First-principles data

barium tetrafluorobromate (BaBr2F8) (I-4), neutral V_F (site 3 of 4), 44-atom supercell by DFT-r2SCAN -> total spin magnetic moment of the cell 1 Bohr magnetons, maximum local spin moment 0.322 Bohr magnetons
zincblende beryllium telluride, Cr_Be, 1-in-27 replacement by DFT-r2SCAN -> total spin magnetic moment of the cell 4 Bohr magnetons, maximum local spin moment 3.762 Bohr magnetons
HfPtS4 (P-3m1), neutral V_S (next to 3 Hf), 24-atom supercell by rev-vdW-DF2 (remark: doubtful: the moment doesn't fit the electron count, so bands are partly filled on this k-mesh) -> total spin magnetic moment of the cell 1.778 Bohr magnetons, maximum local spin moment 0.247 Bohr magnetons
cobalt metaborate (CoB2O4) (C2/c), Sb_Co, 25% Sb doping by PBEsol+U (remark: not the ground state) -> total spin magnetic moment of the cell 8 Bohr magnetons, maximum local spin moment 2.563 Bohr magnetons
Ta3S5 (P1), Cl_S (site 10 of 10), 10% Cl doping by PBEsol+SOC (remark: doubtful) -> total spin magnetic moment of the cell 0.000 Bohr magnetons, maximum local spin moment 0.000 Bohr magnetons
GaAl5P4As2 (P3m1), neutral V_P (site 4 of 4), 36-atom supercell by DFT-PBEsol (remark: doubtful: the moment doesn't fit the electron count, so bands are partly filled on this k-mesh) -> total spin magnetic moment of the cell 0.875 Bohr magnetons, maximum local spin moment 0.078 Bohr magnetons
orthorhombic copper zinc silicon selenide, Sb_Zn, 1-in-4 replacement by DFT-r2SCAN -> total spin magnetic moment of the cell 1 Bohr magnetons, maximum local spin moment 0.334 Bohr magnetons
Ga4Al4N7P (Cm), neutral V_Ga (site 2 of 4), 32-atom supercell by DFT-PBEsol (remark: doubtful: the moment doesn't fit the electron count, so bands are partly filled on this k-mesh) -> total spin magnetic moment of the cell 1.984 Bohr magnetons, maximum local spin moment 0.441 Bohr magnetons
TaNbO5 (Cc), Re_Ta, 1-in-4 replacement by DFT-PBEsol -> total spin magnetic moment of the cell 2 Bohr magnetons
BeV2O6 (C2), N substituting for O (site 3 of 3), 2.78% N by DFT-r2SCAN -> total spin magnetic moment of the cell 1 Bohr magnetons, maximum local spin moment 0.674 Bohr magnetons
CaFe2BiO6 (R3), Mn_Fe (site 2 of 2), 1-in-8 replacement by DFT-HSE06 -> total spin magnetic moment of the cell 35 Bohr magnetons, maximum local spin moment 3.954 Bohr magnetons
elpasolite Cs2NaSbCl6, neutral Na_i, 30-atom supercell by TASK -> total spin magnetic moment of the cell 1.009 Bohr magnetons, maximum local spin moment 0.414 Bohr magnetons
Ba3Mn2S6 (Fmmm), La_Ba (8-fold site), 1-in-9 replacement by HSE12s -> total spin magnetic moment of the cell 25 Bohr magnetons, maximum local spin moment 4.164 Bohr magnetons
La2TaNbO8 (P2), Zr_La (site 1 of 2), 1-in-4 replacement by WC -> total spin magnetic moment of the cell 0.991 Bohr magnetons, maximum local spin moment 0.666 Bohr magnetons
TlCdCrCl6 (P312), neutral Cl_i, 27-atom supercell by GAM -> total spin magnetic moment of the cell 8 Bohr magnetons, maximum local spin moment 3.048 Bohr magnetons
CaCr2O6 (C2/m), Sc_Ca, 1-in-4 replacement by DFT-r2SCAN -> total spin magnetic moment of the cell 8.999 Bohr magnetons, maximum local spin moment 1.339 Bohr magnetons
CaCdPH (P6_3mc), neutral V_Cd, 32-atom supercell by DSH (remark: doubtful: the moment doesn't fit the electron count, so bands are partly filled on this k-mesh) -> total spin magnetic moment of the cell 0.999 Bohr magnetons, maximum local spin moment 0.188 Bohr magnetons
Cs2Mn3Se4 (Ibam), neutral V_Mn (site 1 of 2), 36-atom supercell by TM (remark: not the ground state; doubtful) -> total spin magnetic moment of the cell 35 Bohr magnetons, maximum local spin moment 4.307 Bohr magnetons
Ba2BiTaO6 (R-3), Pd substituting for Bi, 1 in 4 by DFT-HSE06 (remark: doubtful) -> total spin magnetic moment of the cell 1.003 Bohr magnetons
LuAG (LuAG), Hf_Lu, 1-in-12 replacement by MS2 -> total spin magnetic moment of the cell 1 Bohr magnetons, maximum local spin moment 0.515 Bohr magnetons
BaSr2GaO4F (I4/mcm), Pb_Ga, 1-in-4 replacement by DFT-r2SCAN -> total spin magnetic moment of the cell 1 Bohr magnetons, maximum local spin moment 0.182 Bohr magnetons
CsRbCa2Bi2 (P4mm), neutral Bi vacancy (site 1 of 2), 24-atom cell by DFT-PBEsol -> total spin magnetic moment of the cell 1 Bohr magnetons, maximum local spin moment 0.037 Bohr magnetons
Co2GeSi (R3), neutral Ge vacancy (site 2 of 2), 32-atom cell by DFT-r2SCAN (remark: doubtful: the moment doesn't fit the electron count, so bands are partly filled on this k-mesh) -> total spin magnetic moment of the cell 5.875 Bohr magnetons, maximum local spin moment 0.752 Bohr magnetons
wurtzite cadmium selenide, Fe_Cd, 1-in-18 replacement by DFT-HSE06 -> total spin magnetic moment of the cell 4 Bohr magnetons, maximum local spin moment 3.550 Bohr magnetons
stannite Cu2HgGeS4 (I-42m), Nb_Hg, 1-in-5 replacement by SOGGA (remark: doubtful: the moment doesn't fit the electron count, so bands are partly filled on this k-mesh) -> total spin magnetic moment of the cell 0.702 Bohr magnetons, maximum local spin moment 0.490 Bohr magnetons
MgZnAl4O8 (R3m), neutral V_Mg, 56-atom supercell by DFT-r2SCAN -> total spin magnetic moment of the cell 2 Bohr magnetons, maximum local spin moment 0.334 Bohr magnetons
sodium orthothioborate (Na3BS3) (C2/c), neutral V_Na (site 1 of 2), 28-atom supercell by r2SCAN+rVV10 -> total spin magnetic moment of the cell 1 Bohr magnetons, maximum local spin moment 0.093 Bohr magnetons
LiTl2GaF6 (P-3m1), neutral Tl vacancy, 30-atom cell by DFT-r2SCAN -> total spin magnetic moment of the cell 1 Bohr magnetons, maximum local spin moment 0.323 Bohr magnetons
Mg2Zn5O7 (C2/m), Ag substituting for Zn (site 1 of 3), 1 in 15 by r2SCAN+D3(BJ) -> total spin magnetic moment of the cell 1 Bohr magnetons, maximum local spin moment 0.402 Bohr magnetons
HfTaB4 (P6/mmm), vanadium-on-Hf substitution, 1-in-4 replacement by DFT-r2SCAN (remark: doubtful) -> total spin magnetic moment of the cell 1.548 Bohr magnetons, maximum local spin moment 1.360 Bohr magnetons
Sr6Sn2O (P2_1/c), neutral V_O, 36-atom supercell by AM05 -> total spin magnetic moment of the cell 0.000 Bohr magnetons, maximum local spin moment 0.000 Bohr magnetons
2H-tungsten ditelluride, As_W, 1-in-8 replacement by DFT-r2SCAN (remark: doubtful) -> total spin magnetic moment of the cell 0.330 Bohr magnetons, maximum local spin moment 0.109 Bohr magnetons